HISS gives Pd3S [Cmcm] (+3% uniaxial strain along [100]) a density of states within about 0.2 eV of the Fermi level of 0.193 states/eV per atom.